two-atom system of uncharged Be and La in free space, state: lowest found, energy reference: free atoms by scalar-relativistic ωB97M-V (remark: not checked against measurements) => interaction energy ΔE_int at 0.125 Å 10280.5 eV, interaction energy ΔE_int at 0.15 Å 7498.0 eV, interaction energy ΔE_int at 0.2 Å 4364.5 eV, interaction energy ΔE_int at 0.25 Å 2715.5 eV, interaction energy ΔE_int at 0.3 Å 1789.8 eV, interaction energy ΔE_int at 0.35 Å 1244.8 eV